Calculated properties

Compound & Space group & Case & Method & Remark & Result \\
\hline
Mn5O8 & C2/m & -3.6% uniaxial strain along [010], other dimensions held & PBEsol & doubtful: this method may have relaxed the cell to another structure than the given one & mean NN distance 1.873 Å; minimum first-shell distance around O 1.840 Å; d_max from O to its first coordination shell 2.045 Å \\
Hf4Zr3C3N4 & I4mm & uniaxial strain ∥ [100]: +2%, transverse dimensions constant & PBE & - & mean NN distance 2.292 Å; minimum first-shell distance around C 2.264 Å; d_max from C to its first coordination shell 2.329 Å \\
W2SnS6 & P3m1 & +6.75% shear strain between [1-100] and [11-20] & PBE+D3(BJ) & - & mean NN distance 2.433 Å; minimum first-shell distance around S 2.409 Å; d_max from S to its first coordination shell 2.574 Å \\
RhCo3Si4 & R3 & +2.4% biaxial strain in the (0001) plane, other dimensions held & PBE & - & mean NN distance 2.357 Å; minimum first-shell distance around Rh 2.415 Å; d_max from Rh to its first coordination shell 2.838 Å \\